Computed values

* Cs2NaYCl6 in Fm-3m: r²SCAN+rVV10 shear modulus 14.2 GPa, elastic modulus 35.8 GPa, ν 0.26, density ρ 3.26 g cm⁻³, bulk modulus (K) 24.6 GPa, universal anisotropy factor AU 0.38
* CaLa5Te8 in I-4: r²SCAN+rVV10 shear modulus 26.2 GPa, elastic modulus 67.3 GPa, ν 0.29, density ρ 6.49 g cm⁻³, bulk modulus (K) 52.5 GPa, universal anisotropy factor AU 0.30
* orthorhombic Au3NiBa8 in C222, #21: r2SCAN meta-GGA shear modulus 7.5 GPa, elastic modulus 19.0 GPa, ν 0.27, density ρ 5.00 g cm⁻³, bulk modulus (K) 13.6 GPa, universal anisotropy factor AU 0.21
* SrPtSn2 in P21/m: r2SCAN meta-GGA shear modulus 25.8 GPa, elastic modulus 69.0 GPa, ν 0.33, density ρ 8.22 g cm⁻³, bulk modulus (K) 67.3 GPa, universal anisotropy factor AU 0.56
* monoclinic Ta6C5 in C2/m, #12: r2SCAN meta-GGA shear modulus 182 GPa, elastic modulus 451 GPa, ν 0.24, density ρ 14.5 g cm⁻³, bulk modulus (K) 286 GPa, universal anisotropy factor AU 0.19
* triclinic VHfMg2O6 in P1, #1: r²SCAN+U shear modulus 94.1 GPa, elastic modulus 240 GPa, ν 0.28, density ρ 5.84 g cm⁻³, bulk modulus (K) 180 GPa, universal anisotropy factor AU 0.11
* monoclinic HfF4 in P21/c, #14: r2SCAN meta-GGA shear modulus 46.8 GPa, elastic modulus 123 GPa, ν 0.31, density ρ 7.17 g cm⁻³, bulk modulus (K) 105 GPa, universal anisotropy factor AU 2.2; vs experimental value: HfF4 (monoclinic, C2/c): density = 7.1 g/cm³ (298 K)
* tetragonal Mg3CaSr2 in P4/mmm, #123: r2SCAN meta-GGA shear modulus 12.5 GPa, elastic modulus 31.7 GPa, ν 0.26, density ρ 2.27 g cm⁻³, bulk modulus (K) 22.3 GPa, universal anisotropy factor AU 3.2
* monoclinic La6Sb3P2Te in C2/m, #12: r²SCAN+rVV10 shear modulus 37.6 GPa, elastic modulus 94.3 GPa, ν 0.26, density ρ 5.99 g cm⁻³, bulk modulus (K) 64.4 GPa, universal anisotropy factor AU 1.3
* cubic IrMgTb4 in F-43m, #216: r2SCAN meta-GGA shear modulus 26.4 GPa, elastic modulus 69.2 GPa, ν 0.31, density ρ 8.73 g cm⁻³, bulk modulus (K) 60.1 GPa, universal anisotropy factor AU 0.01
* hexagonal Rh3Th7 in P63mc, #186: r2SCAN meta-GGA shear modulus 26.3 GPa, elastic modulus 71.0 GPa, ν 0.35, density ρ 11.8 g cm⁻³, bulk modulus (K) 77.9 GPa, universal anisotropy factor AU 0.04; vs experimental value: density = 11.5 g/cm³ (D10_2, pycnometry)
* tetragonal In3CuY4 in P4/mmm, #123: r2SCAN meta-GGA shear modulus 32.5 GPa, elastic modulus 83.6 GPa, ν 0.29, density ρ 6.32 g cm⁻³, bulk modulus (K) 64.9 GPa, universal anisotropy factor AU 0.95